Simulation summary

TiW2Mn [#216] / PBEsol / heat of formation -0.11 eV per atom
Ti3MnRh4 [#123], neutral titanium vacancy (next to 4 Mn, 8 Rh and 2 Ti), supercell of 32 atoms / r2SCAN (remark: not the ground state) / DOS near EF (about ±0.4 eV) 0.666 states/eV per atom / spin polarization near EF -2.73 % / total spin magnetic moment of the cell 18.14 Bohr magnetons / maximum spin magnetic moment on a single atom 4.024 Bohr magnetons
Eu5Pd2 [#15], (001) surface, thickness t = 7.6 Å / PET-OMat-S (machine-learned potential) / specific surface energy 0.60 J m⁻²
MgCe2Si2 [#127], magnesium-site lithium, 1 in every 6 substituted / SevenNet-l3i5 (machine-learned potential) / energy of substitution 0.36 eV
La2NSeF [#12], (110) surface, thickness t = 3.8 Å / PBEsol (remark: doubtful: the cells may differ in a second way, such as a distortion that only some of them made, so their differences needn't come from the stated change) / valence band maximum below the vacuum level 3.64 eV
ordered W0.5Mo0.5Ge0.5Si1.5 [#123], tungsten-site tantalum (next to 2 Ge and 8 Si), 1 in every 8 substituted / r2SCAN / a-axis lattice constant 3.237 Å / lattice parameter c 15.87 Å / average of the 10 shortest interatomic distances from the doping site 2.650 Å / relative variation of the volume per atom 0.441 %
Al3BP3As [#25], arsenic-site selenium, 1 in every 4 substituted / r2SCAN (remark: doubtful) / total spin magnetic moment of the cell 0.295 Bohr magnetons / maximum spin magnetic moment on a single atom 0.008 Bohr magnetons
AgZn2GaS4 [I-42m], (100) surface, 8.2 Å film / r2SCAN / conduction band minimum below the vacuum level 4.44 eV
MnBiS2Br [C2/m] / TM (remark: not the ground state) / maximum spin magnetic moment on a single atom 4.415 Bohr magnetons
ordered In0.6Ga0.4P0.8As0.2 [#8] / r2SCAN / a-axis lattice constant 13.46 Å / lattice parameter b 4.065 Å / lattice parameter c 9.997 Å
magnesium aluminate [#141], oxygen-site hydrogen, 1 in every 16 substituted / LAK / computed maximum bandgap in the neighbourhood of the Fermi energy 4.450 eV / computed HOMO-LUMO gap 1.389 eV
YZn2O6 [#162] / r2SCAN / volume per atom 11.9 Å³ per atom
Al5P2AsSb2 [Imm2], (100) surface, 4.1 Å film / MS2 / valence band maximum below the vacuum level 5.82 eV
Y3Cu2 [#65], (110) surface, thickness t = 8.5 Å / r2SCAN / work function 3.11 eV
SrCuInS3 [#63] / PBEsol / volume per atom 20.2 Å³ per atom
AgNi2IO6 [#146] / WC (remark: doubtful: the moment doesn't fit the electron count, so bands are partly filled on this k-mesh) / maximum spin magnetic moment on a single atom 1.298 Bohr magnetons
Ba3Ga2, slab cut parallel to the (110) plane, thickness ≈ 12 Å, Sr substituted for the outermost Ba / HSE06 / work function 2.44 eV
NbW2Mo [#225], (110) surface, thickness t = 11.2 Å / HSE06 / computed E_gap 0.00 eV
Au2In3Sn [#115] / HSE06 / DOS near EF (about ±0.4 eV) 0.306 states/eV per atom
ordered CaAuP0.5Sb0.5 [#156], antimony-site tellurium, 1 in every 9 substituted / vdW-DF-C09 (remark: doubtful) / DOS near EF (about ±0.4 eV) 0.272 states/eV per atom
CaIn2TiO6 [#146], indium-site mercury (site 2 of 2), 1 in every 14 substituted / r2SCAN+D3(BJ)-ATM / total spin magnetic moment of the cell 1 Bohr magnetons / maximum spin magnetic moment on a single atom 0.165 Bohr magnetons
CoNiCu6 [#156], (11-20) surface, thickness t = 6.2 Å / PBEsol / DOS near EF (about ±0.2 eV) 0.687 states/eV per atom / spin polarization near EF -47.30 % / maximum spin magnetic moment on a single atom 1.834 Bohr magnetons
Hf3Si, (111) film, about 7 Å thick, with Ni for the outermost Hf / HSE06 / computed E_gap 0.00 eV
AuCu4In [#216], indium-site magnesium, 1 in every 4 substituted / WC (remark: doubtful: it includes the strain energy of another functional's geometry) / energy of substitution -0.72 eV